First-principles data

| crystal | case | theory | remark | result |
|---|---|---|---|---|
| amorphous Si23.3B14.9O47.6N14.2 | - | r2SCAN+rVV10 | a learned potential made the glass | high-frequency dielectric constant ε_∞ 2.43; total static dielectric constant 4.23 |
| amorphous Te-Si-Ge (40 at.% Si and 16 at.% Ge, balance Te) | - | r2SCAN | a learned potential made the glass | static relative permittivity ε_r 16.090 |
| amorphous Ti51Zr49 oxide | - | r2SCAN with HSE06's shift | a learned potential made the glass | theoretical E_Tauc 4.138 eV; refractive index n at λ = 633 nm 2.315 |
| amorphous Zr0.53La0.26Ti0.12Si0.09Ox | - | r2SCAN+rVV10 | a learned potential made the glass | harmonic lattice specific heat C_V at 500 K 0.521 J/(g K); harmonic lattice specific heat C_V at 600 K 0.539 J/(g K) |
| amorphous Al29.7Mg11.2Ca7.8O27.2N24.1 | - | r2SCAN+rVV10 | a learned potential made the glass | harmonic lattice specific heat C_V at 100 K 0.241 J/(g K); harmonic lattice specific heat C_V at 150 K 0.419 J/(g K); harmonic lattice specific heat C_V at 200 K 0.572 J/(g K); harmonic lattice specific heat C_V at 250 K 0.694 J/(g K); harmonic lattice specific heat C_V at 300 K 0.787 J/(g K); harmonic lattice specific heat C_V at 400 K 0.912 J/(g K) |
| amorphous (La0.58Al0.42)2O3 | - | r2SCAN+rVV10 | a learned potential made the glass | harmonic lattice specific heat C_V at 500 K 0.481 J/(g K); harmonic lattice specific heat C_V at 600 K 0.497 J/(g K) |
| amorphous Ge61Pb39 oxide | - | r2SCAN+rVV10 | a learned potential made the glass | density ρ 5.824 g/cc; modulus of elasticity 38.648 GPa; avg. CN of cations 4.494; mean nearest-neighbour bond distance 2.090 Å; E_form -1.639 eV/atom |
| amorphous Se-Ge-Sn (26 at.% Ge and 10 at.% Sn, balance Se) | - | r2SCAN+rVV10 | a learned potential made the glass | harmonic lattice specific heat C_V at 500 K 0.301 J/(g K); harmonic lattice specific heat C_V at 600 K 0.303 J/(g K) |
| amorphous In85Zn15 oxide | - | r2SCAN+rVV10 | a learned potential made the glass | site-averaged In Born charge 3.23 e; site-averaged O Born charge -2.15 e; site-averaged Zn Born charge 2.13 e |
| amorphous Ta-Bi-O (cation ratio Ta:Bi = 80:20) | - | r2SCAN+rVV10 | a learned potential made the glass | high-frequency dielectric constant ε_∞ 4.46; total static dielectric constant 24.5 |
| amorphous SrTiO3 | Si-for-Ti substitution (Si_Ti), mean over sites | r2SCAN | the same calculation in HSE06 failed its lab check; a learned potential made the glass | (+/0) charge transition level above the VBM 0.22 eV; (0/−) charge transition level above the VBM 3.37 eV; (−/2−) charge transition level above the VBM 3.57 eV |
| amorphous InGaZnO4 | W on Ga's site | HSE06 | this method missed its lab check; a learned potential made the glass | site-to-site standard deviation of the vertical transition level (+2 → +3) relative to the valence band maximum 0.15 eV |
| amorphous Al2HfO5 | Cd-for-Hf substitution (Cd_Hf), mean over sites | HSE06 | this method missed its lab check; a learned potential made the glass; only 3 of 6 sites gave a value | vertical defect level above E_v, charge state -2 to -1 0.33 eV; vertical (Franck–Condon) -2 → -1 transition level below the CBM 5.46 eV |
| amorphous Al62Y31La7 oxide | - | r2SCAN+rVV10 | a learned potential made the glass | harmonic lattice specific heat C_V at 100 K 0.205 J/(g K); harmonic lattice specific heat C_V at 150 K 0.326 J/(g K); harmonic lattice specific heat C_V at 200 K 0.426 J/(g K); harmonic lattice specific heat C_V at 250 K 0.504 J/(g K); harmonic lattice specific heat C_V at 300 K 0.564 J/(g K); harmonic lattice specific heat C_V at 400 K 0.644 J/(g K) |
| amorphous Hf74La17Si9 oxynitride with 30% N | - | r2SCAN+rVV10 | a learned potential made the glass | harmonic lattice specific heat C_V at 500 K 0.321 J/(g K); harmonic lattice specific heat C_V at 600 K 0.332 J/(g K) |
| amorphous hafnium yttrium niobium zirconium oxide (Hf0.58Y0.2Nb0.16Zr0.06O1.98) | - | r2SCAN+rVV10 | a learned potential made the glass | high-frequency dielectric constant ε_∞ 4.45; total static dielectric constant 22.2 |
| amorphous hafnium niobium yttrium silicon oxide (Hf0.36Nb0.29Y0.29Si0.06O2) | - | r2SCAN+rVV10 | a learned potential made the glass | density ρ 6.52 g/cc |
| amorphous Y2O3 | Bi-for-Y substitution (Bi_Y), mean over sites | HSE06 | this method failed its lab check; a learned potential made the glass | U_eff (q = +1) -0.43 eV; U_eff (q = 0) 2.75 eV |
| amorphous Si0.143B0.506N0.351:H (23 at.% H, 2.801 g/cm3) | - | r2SCAN+rVV10 | a learned potential made the glass; the glass is under strong stress; this method failed its lab check; its conductivities tend to be low | Allen–Feldman thermal conductivity κ_AF at 300 K 1.40 W m⁻¹ K⁻¹; thermal diffusivity (300 K) 0.575 mm²/s |
| amorphous S-Te-Sb-Ge (22.6 at.% Te, 13 at.% Sb and 9 at.% Ge, balance S) | - | r2SCAN+D3 | a learned potential made the glass | E_form -0.089 eV/atom |
| amorphous Zn50In39Sn11 oxide | - | r2SCAN+rVV10 | a learned potential made the glass; this method failed its lab check; its conductivities tend to be low | Allen–Feldman κ at 100 K 0.453 W m⁻¹ K⁻¹; Allen–Feldman κ at 150 K 0.583 W m⁻¹ K⁻¹; Allen–Feldman κ at 200 K 0.669 W m⁻¹ K⁻¹; Allen–Feldman κ at 250 K 0.727 W m⁻¹ K⁻¹; Allen–Feldman κ at 400 K 0.814 W m⁻¹ K⁻¹; Allen–Feldman κ at 500 K 0.839 W m⁻¹ K⁻¹ |
| amorphous HfSiO4 | missing O atom (v_O), mean over sites | r2SCAN | the same calculation in HSE06 failed its lab check; a learned potential made the glass | (2+/+) charge transition level above the VBM 3.23 eV; (+/0) charge transition level above the VBM 2.14 eV; (0/−) charge transition level above the VBM 4.57 eV; (−/2−) charge transition level above the VBM 4.57 eV; (2+/0) charge transition level above the VBM 2.68 eV; (0/2−) charge transition level above the VBM 4.57 eV |
| amorphous hafnium tantalum oxide (Hf0.62Ta0.38O2.19) | - | r2SCAN+rVV10 | a learned potential made the glass | high-frequency dielectric constant ε_∞ 4.38; total static dielectric constant 20.1 |
| amorphous Hf36.2Al2.7O30.6N30.6 | - | r2SCAN+rVV10 | a learned potential made the glass | high-frequency dielectric constant ε_∞ 5.98; total static dielectric constant 25.8 |
| amorphous titanium niobium scandium zirconium oxide (Ti0.62Nb0.23Sc0.1Zr0.05O2.065) | - | r2SCAN+rVV10 | a learned potential made the glass | site-averaged Nb Born charge 6.57 e; site-averaged O Born charge -2.63 e; site-averaged Sc Born charge 4.23 e; site-averaged Ti Born charge 5.17 e; site-averaged Zr Born charge 5.72 e |
| amorphous Sn77Si23 oxide | - | r2SCAN | a learned potential made the glass | static relative permittivity ε_r 12.193 |
| amorphous aluminum boron germanium titanium oxide (Al0.57B0.22Ge0.16Ti0.05O1.605) | - | r2SCAN | a learned potential made the glass | static relative permittivity ε_r 7.753 |
| amorphous tin indium zinc zirconium oxide (Sn0.36In0.28Zn0.18Zr0.18O1.68) | - | r2SCAN+rVV10 | a learned potential made the glass | site-averaged In Born charge 3.35 e; site-averaged O Born charge -2.20 e; site-averaged Sn Born charge 4.07 e; site-averaged Zn Born charge 2.23 e; site-averaged Zr Born charge 5.01 e |
| amorphous indium gallium tin hafnium oxide (In0.53Ga0.28Sn0.12Hf0.07O1.595) | - | r2SCAN+rVV10 | a learned potential made the glass | density ρ 6.659 g/cc; modulus of elasticity 117.406 GPa; avg. CN of cations 5.426; mean nearest-neighbour bond distance 2.081 Å; E_form -1.999 eV/atom |
| amorphous Zn69W17Ga14 oxide | - | r2SCAN+rVV10 | a learned potential made the glass; this method failed its lab check; its conductivities tend to be low | Allen–Feldman thermal conductivity κ_AF at 300 K 0.641 W m⁻¹ K⁻¹; thermal diffusivity (300 K) 0.254 mm²/s |
| amorphous hafnium zirconium aluminum oxide (Hf0.41Zr0.32Al0.27O1.865) | - | r2SCAN+rVV10 | a learned potential made the glass | high-frequency dielectric constant ε_∞ 4.16; total static dielectric constant 18.1 |
| amorphous Fe-Co-Ta (12 at.% Co and 11 at.% Ta, balance Fe) | - | r2SCAN | a learned potential made the glass | density ρ 9.273 g/cc; average atomic coordination 12.727; mean nearest-neighbour bond distance 2.620 Å; E_form 0.110 eV/atom |